Relaxed structures from a DFT study of Al on Sn's site next to Al on Sn's site in SnO2 (P42/mnm)

They can include metastable forms and reference structures, such as a clean host or a free molecule. Learned potentials proposed many of the starting structures, and made any amorphous part.

A periodic cell (Al2O80Sn38, net moment 2 μB), relaxed in HSE06:
120
Lattice="9.5091 -4.7546 -6.3757 -4.7546 -9.5091 6.3757 -9.5091 4.7546 -6.3757" pbc="T T T"
O 0.846 -0.868 -11.29
O -3.257 1.481 -9.694
O 1.426 -3.263 -9.577
O -1.48 -1.446 -9.591
Sn 0.024 -0.045 -9.599
O -3.857 -5.709 -7.952
O -0.931 -3.821 -7.973
O 3.845 -3.818 -7.969
Sn -2.397 -2.371 -7.953
Sn 2.378 -2.372 -7.97
O -3.826 -0.894 -7.976
O 0.913 -0.93 -7.975
O -5.67 0.957 -7.982
O -3.331 -8.08 -6.359
O -1.449 -6.224 -6.385
O 3.327 -6.197 -6.381
Sn -4.8 -4.801 -6.359
Sn -0.003 -4.753 -6.378
Sn 4.773 -4.699 -6.358
O -3.326 -3.311 -6.384
O 1.445 -3.29 -6.378
O -1.464 -1.46 -6.372
O -6.216 -1.429 -6.377
Sn -4.766 0.036 -6.378
Sn -0.013 0 -6.367
O -8.05 1.441 -6.375
O -3.282 1.454 -6.401
O 6.23 -3.267 -6.243
O -5.705 -8.524 -4.907
O -0.902 -8.593 -4.78
O 3.849 -8.595 -4.783
Sn -2.368 -7.147 -4.796
Sn 2.404 -7.112 -4.78
Al -7.249 -7.019 -4.787
O -3.81 -5.68 -4.786
O 0.926 -5.668 -4.782
O 5.69 -5.693 -4.796
O -5.666 -3.81 -4.78
O -0.938 -3.84 -4.784
O 3.794 -3.846 -4.774
Sn -7.122 -2.369 -4.779
Sn -2.409 -2.393 -4.796
Sn 2.36 -2.364 -4.776
O -8.597 -0.915 -4.772
O -3.838 -0.909 -4.785
O 0.899 -0.918 -4.757
O -5.677 0.957 -4.772
Sn -7.167 2.421 -4.798
Sn 7.067 -7.185 -4.736
O -6.242 -6.267 -3.313
O -1.487 -10.935 -3.197
Sn 0.025 -9.519 -3.178
Sn 4.731 -9.549 -3.174
O -3.321 -8.065 -3.214
O 6.192 -8.082 -3.153
O 1.474 -8.047 -3.192
O -1.457 -6.22 -3.185
O 3.33 -6.197 -3.185
Sn -9.487 -4.769 -3.199
Sn -4.808 -4.819 -3.209
Sn -0.005 -4.751 -3.192
Sn 4.789 -4.7 -3.197
O -8.043 -3.286 -3.184
O -3.339 -3.329 -3.211
O 1.427 -3.276 -3.177
O -1.477 -1.477 -3.184
O -10.98 -1.447 -3.183
O -6.195 -1.439 -3.18
Sn -9.519 0.007 -3.185
Sn -4.742 0.022 -3.188
Sn -0.019 -0.011 -3.122
O -3.265 1.438 -3.144
Sn -7.124 -7.156 -1.677
Sn -2.431 -2.424 -1.65
O 0.938 -10.457 -1.588
O -5.668 -8.616 -1.634
O -0.912 -8.599 -1.588
O 3.818 -8.609 -1.586
Sn -2.376 -7.153 -1.598
Sn 2.393 -7.124 -1.598
O -8.569 -5.681 -1.603
O -3.839 -5.694 -1.605
O 0.915 -5.673 -1.604
O -10.419 -3.839 -1.596
O -5.673 -3.849 -1.599
O -0.926 -3.806 -1.576
Sn -11.9 -2.403 -1.583
Sn -7.118 -2.368 -1.591
Sn 2.355 -2.346 -1.587
O -8.58 -0.905 -1.597
O -3.787 -0.897 -1.561
Sn 2.422 -11.937 -1.49
O 0.896 -0.901 -1.494
Al -14.088 -4.671 -0.074
O -1.461 -10.964 0.004
Sn 0.036 -9.535 0.011
O -3.305 -8.06 -0.001
O 1.46 -8.036 0
O -10.951 -6.206 0.002
O -6.205 -6.246 -0.025
O -1.465 -6.208 -0.002
Sn -9.486 -4.758 -0.003
Sn -4.77 -4.787 -0.007
Sn 0.007 -4.771 -0.003
O -8.034 -3.291 0.005
O -3.279 -3.289 -0.008
O -1.382 -1.334 0.016
O 3.246 -10.984 0.13
O 0.943 -10.452 1.601
O -5.679 -8.604 1.621
O -0.91 -8.589 1.591
Sn -7.129 -7.151 1.601
Sn -2.374 -7.149 1.599
O -8.57 -5.685 1.599
O -3.825 -5.677 1.593
O -0.925 -3.796 1.57
O -1.473 -10.95 3.191
O -3.305 -8.066 3.195
O -6.202 -6.256 3.224
O -5.628 -8.642 4.913

A periodic cell (Al2O80Sn38, charge -1, net moment 1 μB), relaxed in HSE06:
120
Lattice="9.5091 -4.7546 -6.3757 -4.7546 -9.5091 6.3757 -9.5091 4.7546 -6.3757" pbc="T T T"
O 0.861 -0.874 -11.26
O -3.249 1.494 -9.691
O 1.429 -3.276 -9.571
O -1.465 -1.429 -9.576
Sn 0.029 -0.042 -9.595
O -3.852 -5.697 -7.954
O -0.937 -3.828 -7.969
O 3.842 -3.808 -7.963
Sn -2.403 -2.373 -7.969
Sn 2.374 -2.378 -7.967
O -3.826 -0.888 -7.975
O 0.918 -0.929 -7.969
O -5.667 0.964 -7.984
O -3.382 -8.118 -6.354
O -1.464 -6.244 -6.385
O 3.322 -6.189 -6.38
Sn -4.796 -4.793 -6.359
Sn -0.019 -4.762 -6.376
Sn 4.795 -4.697 -6.358
O -3.325 -3.306 -6.382
O 1.434 -3.294 -6.376
O -1.471 -1.463 -6.371
O -6.212 -1.422 -6.378
Sn -4.759 0.047 -6.379
Sn -0.016 -0.003 -6.367
O -8.039 1.436 -6.374
O -3.274 1.469 -6.403
O 6.225 -3.238 -6.248
O -5.721 -8.544 -4.907
O -0.911 -8.603 -4.779
O 3.839 -8.594 -4.783
Sn -2.399 -7.175 -4.807
Sn 2.405 -7.107 -4.781
Sn 7.153 -7.104 -4.808
Al -7.236 -7.014 -4.789
O -3.801 -5.665 -4.783
O 0.919 -5.672 -4.783
O 5.665 -5.686 -4.781
O -5.651 -3.792 -4.776
O -0.946 -3.846 -4.784
O 3.796 -3.836 -4.779
Sn -7.121 -2.363 -4.78
Sn -2.416 -2.393 -4.776
Sn 2.357 -2.37 -4.778
O -8.598 -0.926 -4.776
O -3.84 -0.901 -4.787
O 0.904 -0.918 -4.764
O -5.677 0.963 -4.773
Sn -7.173 2.424 -4.793
O -6.224 -6.248 -3.316
O -1.482 -10.938 -3.191
Sn 0.025 -9.518 -3.178
Sn 4.76 -9.517 -3.182
O -3.326 -8.065 -3.204
O 1.472 -8.045 -3.192
O 6.22 -8.05 -3.2
O -1.462 -6.24 -3.199
O 3.319 -6.187 -3.183
Sn -9.487 -4.767 -3.199
Sn -4.777 -4.786 -3.2
Sn -0.018 -4.76 -3.188
Sn 4.792 -4.694 -3.201
O -8.045 -3.284 -3.183
O -3.311 -3.293 -3.159
O 1.43 -3.288 -3.18
O -10.984 -1.471 -3.164
O -1.462 -1.458 -3.196
O -6.206 -1.428 -3.183
Sn -9.529 -0.008 -3.184
Sn -4.744 0.031 -3.186
O -3.266 1.458 -3.155
Sn -0.013 -0.005 -3.127
Sn -7.106 -7.137 -1.68
O 0.946 -10.451 -1.59
O -5.661 -8.606 -1.63
O -0.909 -8.6 -1.586
O 3.835 -8.59 -1.59
Sn -2.373 -7.148 -1.597
Sn 2.394 -7.118 -1.597
O -8.565 -5.675 -1.604
O -3.84 -5.699 -1.603
O 0.913 -5.681 -1.598
O -10.429 -3.85 -1.594
O -5.683 -3.849 -1.599
O -0.925 -3.829 -1.589
Sn -11.936 -2.436 -1.567
Sn -7.115 -2.363 -1.589
Sn -2.35 -2.329 -1.572
Sn 2.348 -2.343 -1.589
O -8.586 -0.911 -1.592
O -3.818 -0.882 -1.582
Sn 2.435 -11.934 -1.498
O 0.897 -0.908 -1.515
Al 0.038 -0.05 -0.07
O -1.463 -10.962 0.004
Sn 0.039 -9.54 0.011
O -3.299 -8.063 -0.001
O 1.472 -8.046 -0.001
O -10.946 -6.213 0.002
O -6.195 -6.226 -0.027
O -1.46 -6.212 -0.002
Sn -9.489 -4.759 -0.003
Sn -4.747 -4.761 -0.006
Sn 0.001 -4.755 -0.001
O -8.041 -3.287 0.005
O -3.287 -3.29 -0.008
O -1.408 -1.377 0.017
O 3.252 -10.972 0.127
O 0.95 -10.446 1.604
O -5.673 -8.592 1.612
O -0.906 -8.589 1.589
Sn -7.112 -7.132 1.599
Sn -2.369 -7.144 1.6
O -8.566 -5.678 1.597
O -3.827 -5.683 1.593
O -0.925 -3.834 1.592
O -1.471 -10.951 3.187
O -3.305 -8.071 3.185
O -6.19 -6.232 3.222
O -5.634 -8.634 4.884

A periodic cell (Al2O80Sn38, charge -2), relaxed in HSE06:
120
Lattice="9.5091 -4.7546 -6.3757 -4.7546 -9.5091 6.3757 -9.5091 4.7546 -6.3757" pbc="T T T"
O 0.862 -0.879 -11.257
O -3.246 1.477 -9.668
O 1.431 -3.287 -9.573
O -1.473 -1.452 -9.56
O -3.835 -5.693 -7.961
O -0.943 -3.838 -7.969
O 3.822 -3.799 -7.965
Sn -2.406 -2.374 -7.972
Sn 2.345 -2.35 -7.977
O -3.842 -0.892 -7.968
O 0.889 -0.906 -8.01
O -5.683 0.971 -7.985
O -3.347 -8.11 -6.373
O -1.451 -6.246 -6.381
O 3.318 -6.187 -6.384
Sn -4.795 -4.803 -6.363
Sn -0.021 -4.763 -6.377
Sn 4.791 -4.688 -6.365
O -3.328 -3.307 -6.383
O 1.42 -3.284 -6.381
O -1.476 -1.466 -6.37
O -6.216 -1.422 -6.377
Sn -0.01 -0.011 -6.384
Sn -4.773 0.057 -6.379
O -8.041 1.431 -6.375
O -3.283 1.472 -6.396
O 6.219 -3.247 -6.274
O -5.703 -8.562 -4.887
O -0.906 -8.6 -4.781
O 3.839 -8.598 -4.783
Al -7.066 -7.188 -4.798
Sn -2.414 -7.183 -4.807
Sn 2.41 -7.107 -4.782
Sn 7.154 -7.084 -4.808
O -3.791 -5.654 -4.783
O 0.929 -5.664 -4.784
O 5.643 -5.689 -4.782
O -5.644 -3.794 -4.777
O -0.949 -3.844 -4.784
O 3.786 -3.837 -4.781
Sn -7.119 -2.371 -4.781
Sn -2.423 -2.389 -4.776
Sn 2.353 -2.369 -4.779
O -8.599 -0.932 -4.778
O -3.852 -0.897 -4.787
O 0.902 -0.919 -4.764
O -5.692 0.969 -4.775
Sn -7.195 2.444 -4.793
Sn -4.816 -9.46 -3.296
O -6.205 -6.257 -3.293
O -1.473 -10.943 -3.194
Sn 0.021 -9.516 -3.179
Sn 4.768 -9.522 -3.185
O -3.295 -8.068 -3.187
O 6.213 -8.052 -3.205
O 1.473 -8.043 -3.195
O -1.45 -6.243 -3.202
O 3.316 -6.185 -3.182
Sn -9.456 -4.803 -3.217
Sn -4.776 -4.796 -3.197
Sn -0.019 -4.762 -3.19
Sn 4.789 -4.687 -3.197
O -8.035 -3.292 -3.184
O -3.314 -3.295 -3.16
O 1.419 -3.282 -3.18
O -10.976 -1.476 -3.17
O -1.47 -1.458 -3.197
O -6.211 -1.428 -3.185
Sn -9.529 -0.006 -3.187
Sn -4.76 0.043 -3.187
O -3.273 1.459 -3.163
Sn -0.013 -0.008 -3.11
Sn -7.11 -7.135 -1.674
O 0.952 -10.454 -1.602
O -5.675 -8.593 -1.612
O -0.887 -8.608 -1.571
O 3.838 -8.59 -1.594
Sn -2.359 -7.161 -1.598
Sn 2.394 -7.121 -1.598
O -8.558 -5.679 -1.595
O -3.825 -5.698 -1.598
O 0.914 -5.684 -1.597
O -10.406 -3.856 -1.613
O -5.681 -3.85 -1.597
O -0.933 -3.84 -1.592
Sn -11.918 -2.444 -1.57
Sn -7.115 -2.366 -1.591
Sn -2.358 -2.334 -1.572
Sn 2.323 -2.32 -1.584
O -8.586 -0.914 -1.594
O -3.837 -0.887 -1.592
Sn 2.43 -11.929 -1.504
O 0.876 -0.891 -1.493
Al 4.705 -14.226 0.027
O -1.472 -10.96 0
Sn 0.071 -9.576 0.026
O -3.292 -8.069 0.001
O 1.481 -8.054 -0.002
O -10.943 -6.214 0.001
O -6.194 -6.222 -0.02
O -1.453 -6.219 0
Sn -9.493 -4.758 -0.005
Sn -4.739 -4.766 -0.005
Sn -0.002 -4.754 -0.001
O -8.04 -3.286 0.005
O -3.295 -3.294 -0.002
O -1.426 -1.404 -0.001
O 3.263 -10.972 0.103
O 0.985 -10.488 1.603
O -5.668 -8.599 1.611
O -0.89 -8.602 1.588
Sn -2.359 -7.16 1.599
Sn -7.108 -7.136 1.598
O -8.563 -5.674 1.596
O -3.821 -5.693 1.592
O -0.931 -3.838 1.592
O -1.475 -10.953 3.187
O -3.3 -8.074 3.183
O -6.187 -6.231 3.215
O -5.647 -8.621 4.885

A periodic cell (Al2O80Sn38, net moment 2 μB), relaxed in DD-r2SCAN (24.3% exact exchange):
120
Lattice="9.4416 -4.7208 -6.343 -4.7208 -9.4416 6.343 -9.4416 4.7208 -6.343" pbc="T T T"
O 0.845 -0.864 -11.232
O -3.235 1.466 -9.643
O 1.415 -3.242 -9.528
O -1.467 -1.436 -9.544
Sn 0.027 -0.048 -9.548
O -3.827 -5.671 -7.911
O -0.924 -3.792 -7.933
O 3.816 -3.791 -7.929
Sn -2.378 -2.354 -7.912
Sn 2.363 -2.356 -7.93
O -3.796 -0.891 -7.935
O 0.909 -0.927 -7.932
O -5.631 0.951 -7.941
O -1.434 -6.177 -6.353
O -3.303 -3.291 -6.352
O -3.259 1.44 -6.368
O -3.305 -8.023 -6.326
O 3.306 -6.152 -6.349
Sn -4.764 -4.767 -6.327
Sn -0.002 -4.72 -6.346
Sn 4.738 -4.666 -6.326
O 1.434 -3.269 -6.346
O -6.169 -1.418 -6.345
O -1.451 -1.448 -6.34
Sn -4.731 0.034 -6.345
Sn -0.012 0 -6.334
O -7.994 1.428 -6.343
O 6.183 -3.248 -6.214
O -5.667 -8.463 -4.878
O -0.896 -8.531 -4.755
O 3.821 -8.533 -4.759
Sn -2.348 -7.096 -4.771
Sn 2.387 -7.062 -4.756
Al -7.197 -6.971 -4.764
O 5.653 -5.656 -4.773
O -3.78 -5.643 -4.762
O 0.924 -5.63 -4.758
O -5.626 -3.781 -4.756
O -0.932 -3.811 -4.759
Sn -7.071 -2.353 -4.755
Sn -2.39 -2.376 -4.772
Sn 2.345 -2.348 -4.752
O -3.808 -0.906 -4.761
Sn -7.115 2.404 -4.774
Sn 7.013 -7.14 -4.709
O 3.765 -3.818 -4.75
O -8.532 -0.911 -4.747
O 0.895 -0.914 -4.733
O -5.638 0.952 -4.748
O -6.194 -6.222 -3.295
O -1.473 -10.856 -3.181
Sn 0.026 -9.453 -3.163
Sn 4.697 -9.483 -3.157
O -3.299 -8.011 -3.198
O 1.462 -7.993 -3.176
O -1.443 -6.174 -3.169
O 3.31 -6.153 -3.169
Sn -4.773 -4.786 -3.194
Sn -9.418 -4.736 -3.183
Sn -0.004 -4.718 -3.175
Sn 4.755 -4.669 -3.181
O -7.987 -3.265 -3.168
O -3.317 -3.309 -3.197
O 1.417 -3.256 -3.161
O -1.465 -1.466 -3.167
O -10.899 -1.435 -3.167
O -6.147 -1.428 -3.165
Sn -9.45 0.006 -3.17
Sn -4.707 0.02 -3.172
O 6.146 -8.029 -3.134
Sn -0.019 -0.012 -3.106
O -3.242 1.425 -3.128
Sn -7.073 -7.107 -1.669
O 0.935 -10.386 -1.581
O -5.629 -8.556 -1.626
O -0.906 -8.538 -1.58
O 3.79 -8.547 -1.578
Sn -2.358 -7.103 -1.591
Sn 2.377 -7.075 -1.59
O -3.808 -5.656 -1.597
O -8.504 -5.644 -1.595
O 0.913 -5.636 -1.596
O -10.345 -3.81 -1.589
O -5.633 -3.821 -1.591
O -0.92 -3.777 -1.567
Sn -11.813 -2.386 -1.576
Sn -7.066 -2.352 -1.583
Sn -2.416 -2.411 -1.644
Sn 2.341 -2.331 -1.579
O -8.515 -0.901 -1.59
O -3.756 -0.894 -1.552
Sn 2.406 -11.852 -1.483
O 0.894 -0.898 -1.489
Al -13.982 -4.639 -0.078
O -1.448 -10.885 0.003
Sn 0.037 -9.469 0.011
O -3.283 -8.005 -0.002
O 1.448 -7.982 -0.001
O -10.869 -6.161 0.001
O -6.158 -6.202 -0.025
O -1.452 -6.163 -0.002
Sn -4.734 -4.754 -0.007
Sn -9.417 -4.725 -0.004
Sn 0.009 -4.74 -0.003
O -7.978 -3.27 0.004
O -3.257 -3.27 -0.009
O -1.372 -1.327 0.018
O 3.226 -10.903 0.127
O 0.938 -10.38 1.593
O -5.64 -8.542 1.612
O -0.904 -8.527 1.582
Sn -7.077 -7.102 1.593
Sn -2.356 -7.1 1.59
O -8.506 -5.648 1.59
O -3.795 -5.638 1.585
O -0.919 -3.767 1.561
O -1.459 -10.871 3.174
O -3.283 -8.011 3.178
O -6.157 -6.211 3.207
O -5.589 -8.579 4.887

A periodic cell (Al2O80Sn38, charge -1, net moment 1 μB), relaxed in DD-r2SCAN (24.3% exact exchange):
120
Lattice="9.4416 -4.7208 -6.343 -4.7208 -9.4416 6.343 -9.4416 4.7208 -6.343" pbc="T T T"
O 0.857 -0.873 -11.202
O -3.229 1.477 -9.64
O 1.416 -3.259 -9.523
O -1.454 -1.42 -9.528
Sn 0.03 -0.046 -9.544
O -3.822 -5.661 -7.915
O -0.932 -3.802 -7.93
O 3.812 -3.784 -7.924
Sn -2.386 -2.36 -7.93
Sn 2.357 -2.366 -7.928
O -3.798 -0.887 -7.935
O 0.913 -0.929 -7.927
O -5.629 0.954 -7.945
O -1.452 -6.202 -6.354
O -3.304 -3.288 -6.351
O -3.253 1.453 -6.371
O -3.362 -8.066 -6.322
O 3.3 -6.147 -6.349
Sn -4.761 -4.761 -6.328
Sn -0.02 -4.732 -6.345
Sn 4.76 -4.669 -6.327
O 1.422 -3.277 -6.345
O -1.459 -1.454 -6.34
O -6.167 -1.413 -6.346
Sn -4.726 0.043 -6.347
Sn -0.016 -0.006 -6.335
O -7.984 1.42 -6.343
O 6.177 -3.221 -6.219
O -5.687 -8.481 -4.874
O -0.907 -8.543 -4.756
O 3.809 -8.534 -4.76
Sn -2.382 -7.128 -4.784
Sn 2.388 -7.06 -4.758
Sn 7.103 -7.058 -4.785
Al -7.185 -6.968 -4.765
O 5.627 -5.651 -4.757
O -3.772 -5.63 -4.76
O 0.914 -5.637 -4.76
O -5.612 -3.766 -4.753
O -0.941 -3.82 -4.761
O 3.766 -3.812 -4.756
Sn -7.071 -2.35 -4.757
Sn -2.399 -2.38 -4.753
Sn 2.341 -2.357 -4.755
O -8.536 -0.925 -4.752
O -3.811 -0.9 -4.764
Sn -7.122 2.403 -4.77
O 0.899 -0.917 -4.741
O -5.639 0.955 -4.75
O -6.177 -6.204 -3.298
O -1.47 -10.862 -3.176
Sn 0.025 -9.454 -3.163
Sn 4.727 -9.452 -3.168
O -3.305 -8.013 -3.189
O 1.459 -7.993 -3.177
O 6.174 -7.998 -3.186
O -1.449 -6.197 -3.184
O 3.297 -6.144 -3.168
Sn -4.742 -4.754 -3.184
Sn -9.42 -4.737 -3.184
Sn -0.018 -4.73 -3.174
Sn 4.757 -4.666 -3.186
O -7.99 -3.266 -3.168
O 1.418 -3.271 -3.166
O -6.16 -1.42 -3.168
O -1.45 -1.45 -3.182
Sn -9.461 -0.012 -3.169
Sn -4.71 0.026 -3.171
O -3.289 -3.275 -3.143
O -10.905 -1.462 -3.149
Sn -0.014 -0.008 -3.114
O -3.245 1.442 -3.141
Sn -7.056 -7.09 -1.672
O 0.94 -10.383 -1.584
O -5.623 -8.547 -1.621
O -0.905 -8.541 -1.579
O 3.806 -8.53 -1.583
Sn -2.357 -7.101 -1.59
Sn 2.376 -7.071 -1.59
O -3.811 -5.664 -1.596
O -8.502 -5.64 -1.596
O 0.908 -5.647 -1.592
O -10.357 -3.824 -1.587
O -5.645 -3.822 -1.592
O -0.921 -3.804 -1.582
Sn -11.853 -2.423 -1.561
Sn -7.065 -2.35 -1.583
Sn -2.332 -2.316 -1.565
Sn 2.333 -2.332 -1.582
O -8.523 -0.91 -1.585
O -3.789 -0.882 -1.575
Sn 2.416 -11.851 -1.492
O 0.893 -0.908 -1.512
Al 0.039 -0.056 -0.074
O -1.451 -10.887 0.003
Sn 0.039 -9.476 0.01
O -3.278 -8.011 -0.002
O 1.459 -7.994 -0.002
O -10.867 -6.171 0
O -6.149 -6.183 -0.027
O -1.448 -6.17 -0.003
Sn -9.422 -4.729 -0.005
Sn -4.713 -4.73 -0.008
Sn 0 -4.726 -0.002
O -7.986 -3.269 0.003
O -3.265 -3.272 -0.009
O -1.396 -1.368 0.016
O 3.231 -10.894 0.123
O 0.944 -10.377 1.595
O -5.635 -8.533 1.602
O -0.902 -8.53 1.579
Sn -7.062 -7.085 1.59
Sn -2.353 -7.097 1.59
O -8.504 -5.642 1.588
O -3.798 -5.648 1.583
O -0.921 -3.809 1.583
O -1.458 -10.876 3.169
O -3.284 -8.019 3.166
O -6.145 -6.189 3.204
O -5.597 -8.574 4.856

A periodic cell (Al2O80Sn38, charge -2), relaxed in DD-r2SCAN (24.3% exact exchange):
120
Lattice="9.4416 -4.7208 -6.343 -4.7208 -9.4416 6.343 -9.4416 4.7208 -6.343" pbc="T T T"
O 0.861 -0.88 -11.195
O -3.224 1.461 -9.613
O 1.422 -3.271 -9.523
O -1.458 -1.443 -9.509
O 0.888 -0.906 -7.968
O -3.802 -5.659 -7.919
O -0.935 -3.813 -7.927
O 3.794 -3.775 -7.923
Sn -2.385 -2.361 -7.93
Sn 2.331 -2.338 -7.935
O -3.81 -0.893 -7.925
O -5.643 0.961 -7.943
O 3.3 -6.146 -6.35
Sn -0.007 -0.015 -6.35
O -3.259 1.456 -6.362
O -3.323 -8.059 -6.34
O -1.436 -6.205 -6.347
Sn -4.755 -4.77 -6.33
Sn -0.019 -4.734 -6.343
Sn 4.759 -4.661 -6.331
O -3.303 -3.289 -6.35
O 1.411 -3.267 -6.347
O -1.46 -1.457 -6.336
O -6.168 -1.414 -6.343
Sn -4.736 0.052 -6.346
O -7.982 1.414 -6.341
O 6.173 -3.229 -6.244
O -5.664 -8.501 -4.858
O -0.899 -8.541 -4.755
O 3.813 -8.538 -4.758
Al -7.019 -7.136 -4.772
Sn -2.395 -7.137 -4.781
Sn 2.396 -7.061 -4.756
Sn 7.108 -7.037 -4.782
O 5.608 -5.655 -4.756
O -3.758 -5.62 -4.758
O 0.927 -5.63 -4.759
O -5.602 -3.768 -4.751
O -0.941 -3.819 -4.758
O 3.759 -3.813 -4.755
Sn -7.066 -2.358 -4.755
Sn -2.402 -2.376 -4.751
Sn 2.34 -2.357 -4.754
O -8.533 -0.932 -4.752
O -3.82 -0.898 -4.761
Sn -7.139 2.421 -4.768
O 0.9 -0.919 -4.739
O -5.651 0.96 -4.749
Sn -4.78 -9.395 -3.277
O -6.157 -6.211 -3.272
O -1.457 -10.868 -3.177
Sn 0.024 -9.452 -3.162
Sn 4.738 -9.458 -3.168
O -3.27 -8.017 -3.168
O 1.463 -7.992 -3.177
O 6.171 -8.001 -3.188
O -1.434 -6.202 -3.185
O 3.298 -6.143 -3.164
Sn -9.385 -4.774 -3.198
Sn -4.737 -4.764 -3.179
Sn -0.016 -4.732 -3.172
Sn 4.757 -4.66 -3.18
O -7.976 -3.275 -3.167
O 1.411 -3.266 -3.163
O -10.893 -1.469 -3.152
O -6.162 -1.42 -3.168
O -1.455 -1.45 -3.181
Sn -9.458 -0.011 -3.169
Sn -4.723 0.038 -3.169
O -3.289 -3.278 -3.143
Sn -0.009 -0.012 -3.094
O -3.249 1.444 -3.146
Sn -7.056 -7.087 -1.664
O 0.95 -10.385 -1.594
O -5.634 -8.534 -1.602
O -0.879 -8.549 -1.561
O 3.813 -8.531 -1.585
Sn -2.339 -7.115 -1.588
Sn 2.38 -7.075 -1.588
O -3.792 -5.663 -1.589
O -8.493 -5.644 -1.584
O 0.912 -5.65 -1.588
O -10.331 -3.831 -1.604
O -5.638 -3.824 -1.587
O -0.925 -3.815 -1.583
Sn -11.831 -2.432 -1.561
Sn -7.061 -2.354 -1.582
Sn -2.337 -2.32 -1.563
Sn 2.311 -2.309 -1.575
O -8.52 -0.914 -1.585
O -3.805 -0.888 -1.583
Sn 2.414 -11.847 -1.496
O 0.876 -0.892 -1.487
Al 4.674 -14.128 0.028
O -1.456 -10.886 0.001
Sn 0.075 -9.514 0.026
O -3.267 -8.018 0.002
O 1.473 -8.004 -0.001
O -10.86 -6.172 0.002
O -6.145 -6.179 -0.018
O -1.438 -6.177 0.001
Sn -9.422 -4.728 -0.004
Sn -4.701 -4.735 -0.004
Sn 0.001 -4.724 0
O -7.981 -3.269 0.006
O -3.269 -3.276 -0.001
O -1.409 -1.395 0
O 3.244 -10.893 0.1
O 0.985 -10.421 1.597
O -5.627 -8.54 1.604
O -0.881 -8.545 1.58
Sn -7.055 -7.089 1.591
Sn -2.339 -7.114 1.592
O -3.788 -5.659 1.585
O -8.497 -5.639 1.589
O -0.923 -3.813 1.585
O -1.459 -10.879 3.172
O -3.275 -8.023 3.167
O -6.138 -6.188 3.199
O -5.607 -8.561 4.858

A periodic cell (Al2O80Sn38, charge -1, net moment 1 μB), relaxed in r2SCAN:
120
Lattice="9.5192 -4.7596 -6.4013 -4.7596 -9.5192 6.4013 -9.5192 4.7596 -6.4013" pbc="T T T"
O 0.856 -0.873 -11.312
Sn 0 -0.015 -9.658
O -3.244 1.482 -9.733
O 1.428 -3.285 -9.612
O -1.472 -1.435 -9.615
O -3.852 -5.709 -7.987
O -0.941 -3.835 -8.003
O 3.842 -3.809 -7.995
Sn -2.405 -2.377 -8.002
Sn 2.367 -2.374 -8.004
O -3.833 -0.892 -8.006
O 0.909 -0.925 -8.019
O -5.677 0.968 -8.02
O -3.387 -8.132 -6.38
O -1.462 -6.256 -6.411
O 3.324 -6.199 -6.409
Sn -4.796 -4.799 -6.386
Sn -0.02 -4.77 -6.403
Sn 4.793 -4.708 -6.387
O -3.331 -3.311 -6.41
O 1.43 -3.297 -6.405
O -1.472 -1.466 -6.398
O -6.22 -1.426 -6.405
Sn -4.769 0.047 -6.406
Sn -0.013 -0.008 -6.4
O -8.049 1.433 -6.4
O -3.281 1.467 -6.429
O 6.235 -3.252 -6.274
O -5.735 -8.548 -4.936
O -0.912 -8.613 -4.8
O 3.842 -8.607 -4.804
Sn -2.401 -7.185 -4.826
Al -7.203 -7.067 -4.81
Sn 2.407 -7.119 -4.801
Sn 7.157 -7.113 -4.826
O -3.796 -5.668 -4.804
O 0.923 -5.68 -4.803
O 5.661 -5.702 -4.802
O -0.95 -3.852 -4.804
O -5.656 -3.8 -4.796
O 3.796 -3.843 -4.8
Sn -7.128 -2.37 -4.8
Sn -2.42 -2.396 -4.796
Sn 2.358 -2.375 -4.799
O -8.607 -0.933 -4.796
O -3.846 -0.904 -4.807
O 0.905 -0.923 -4.784
O -5.689 0.965 -4.793
Sn -7.187 2.43 -4.813
O -6.22 -6.268 -3.333
O -1.482 -10.951 -3.207
Sn 0.025 -9.532 -3.192
Sn 4.767 -9.532 -3.197
O -3.325 -8.075 -3.216
O 1.472 -8.059 -3.206
O 6.224 -8.063 -3.213
O -1.458 -6.249 -3.212
O 3.322 -6.196 -3.195
Sn -9.489 -4.786 -3.218
Sn -4.777 -4.795 -3.213
Sn -0.018 -4.767 -3.202
Sn 4.793 -4.705 -3.214
O -8.053 -3.296 -3.199
O -3.316 -3.299 -3.172
O 1.426 -3.291 -3.193
O -10.993 -1.476 -3.179
O -1.464 -1.461 -3.209
O -6.213 -1.433 -3.196
Sn -9.539 -0.011 -3.198
Sn -4.754 0.031 -3.201
O -3.271 1.454 -3.171
Sn -0.012 -0.009 -3.138
Sn -7.114 -7.148 -1.684
O 0.952 -10.472 -1.598
O -5.673 -8.612 -1.634
O -0.904 -8.615 -1.589
O 3.836 -8.605 -1.597
Sn -2.371 -7.163 -1.604
Sn 2.395 -7.131 -1.604
O -8.57 -5.689 -1.611
O -3.839 -5.71 -1.61
O 0.914 -5.692 -1.605
O -10.437 -3.86 -1.605
O -5.692 -3.86 -1.607
O -0.929 -3.834 -1.594
Sn -11.944 -2.444 -1.576
Sn -7.125 -2.372 -1.598
Sn -2.355 -2.334 -1.58
Sn 2.344 -2.341 -1.595
O -8.595 -0.917 -1.6
O -3.824 -0.886 -1.59
Sn 2.437 -11.949 -1.511
O 0.89 -0.904 -1.508
O -1.466 -10.975 0.003
Sn 0.049 -9.565 0.015
O -3.301 -8.079 -0.001
O 1.475 -8.063 -0.001
O -10.956 -6.222 0.001
O -6.2 -6.234 -0.027
O -1.458 -6.223 -0.002
Sn -9.499 -4.768 -0.004
Sn -4.749 -4.771 -0.007
Sn 0 -4.764 -0.001
O -8.051 -3.296 0.003
O -3.292 -3.297 -0.009
O -1.409 -1.377 0.017
Al 0.015 -0.03 -0.049
O 3.262 -10.993 0.127
O 0.97 -10.484 1.61
O -5.677 -8.606 1.617
O -0.901 -8.607 1.594
Sn -2.368 -7.159 1.605
Sn -7.118 -7.145 1.604
O -8.573 -5.688 1.603
O -3.827 -5.695 1.598
O -0.93 -3.84 1.597
O -1.474 -10.964 3.198
O -3.307 -8.086 3.197
O -6.194 -6.243 3.232
O -5.643 -8.642 4.907
